Calculated properties

compound; space group; theory; remark; result
Li3TlF6; P21/c, no. 14; DFT (r2SCAN); -; electronic contribution to the dielectric constant from r2SCAN 2.40
BaSrIr (102) surface; P21/m, no. 11; r2SCAN+rVV10; -; surface formation energy 0.41 J/m2
MgNiO2; P4/m, no. 83; hybrid DFT (HSE06); without LO-TO splitting; ω_max(Γ) 566 1/cm
Hf2VCrSi2; P-4m2; DFT (r2SCAN); -; "elastic shear modulus 81 GPa; Young's modulus 204 GPa"
PdB (130) surface; Cmcm, no. 63; DFT (r2SCAN); -; workfunction 4.91 eV
CuAu2NbSe4; P-42m, no. 111; r2SCAN+rVV10; -; "elastic shear modulus 20 GPa; Young's modulus 51 GPa"
Pt3ZnGa2Si2; R-3m, no. 166; a learned potential, on a structure that the potential relaxed and DFT didn't; -; "volume after relaxation with a machine-learning interatomic potential instead of DFT 15.86 Å3/atom; formation energy from a machine-learning potential on its own relaxed structure without DFT relaxation -0.528 eV atom⁻¹; machine-learned force field energy above the hull of competing phases (MLFF-optimised geometry, not optimised by DFT) 64 meV atom⁻¹"
Th2CAs; P63/mmc, no. 194; r2SCAN+rVV10; -; net magnetic moment μ 0.00 Bohr magnetons per atom